DFT results

SiOCH, modeled as methylated amorphous SiO$_{2}$ with 2.8 Si-CH$_{3}$ and 1.4 OH per nm², reaction O-[C3H9Si]* + Ru(EtCp)(NC4H4) → O-Ru(NC4H4)* + [C3H9Si]EtCp (Ru(EtCp)(NC4H4) = (ethylcyclopentadienyl)(pyrrolyl)ruthenium) at a full inhibitor layer of (dimethylamino)trimethylsilane (bound by SiMe3(NMe2) + H* → SiC3H9* + C2H7N; 0.7 per nm²), 1.45 nm² supercell; r²SCAN+rVV10 (remark: not checked against measurements; a higher saddle may lie on the way; from a constrained structure, not a true saddle; one patch of a glass that a learned potential made; the slab may have a lower form); transition-state energy (relative to the separated reactants) 3.83 eV; activation barrier (from the adsorbed state) 4.51 eV
a-HfO$_{2}$ (6.7 OH/nm²), reaction O-[C4H12NSi]* + Hf(OtBu)4 → O-Hf(OtBu)3* + [C4H12NSi]OtBu (Hf(OtBu)4 = tetrakis(tert-butoxo)hafnium) at a full inhibitor layer of bis(dimethylamino)dimethylsilane (bound by SiMe2(NMe2)2 + H* → SiC4H12N* + C2H7N; 1.7 per nm²), less one molecule per cell,, 1.19 nm² supercell; r²SCAN+rVV10 (remark: not checked against measurements; from a constrained structure, not a true saddle; one patch of a glass that a learned potential made); transition-state energy (relative to the separated reactants) -0.13 eV
bare W(110), reaction [C2H3O2]* + MoF6 → F* + [C2H3O2]MoF5* at a full inhibitor layer of acetic acid (bound by AcOH → C2H3O2* + ½ H2; 7.4 per nm²), less one molecule per cell,, 1.48 nm² cell; rev-vdW-DF2//r²SCAN+rVV10 (remark: not checked against measurements; from a constrained structure, not a true saddle; its electronic state is in doubt); transition-state energy (relative to the separated reactants) 1.58 eV
pristine Ru(0001), reaction Ru(tmm)(CO)3 → C7H5O3Ru* + H* (by C-H scission; Ru(tmm)(CO)3 = tricarbonyl(trimethylenemethane)ruthenium) at a full inhibitor layer of butylamine (bound by BuNH2 → C4H10N* + ½ H2; 2.5 per nm²), 1.57 nm² supercell; rev-vdW-DF2//r²SCAN+rVV10 (remark: not checked against measurements; the inhibitors move aside, over an unknown barrier); transition-state energy (relative to the separated reactants) -0.01 eV; activation barrier (from the adsorbed state) 0.53 eV; shift of the transition-state energy by the inhibitor (inhibited less uninhibited surface, each at its best site) 3.03 eV; reaction energy (from the separated reactants to the adsorbed products) -0.39 eV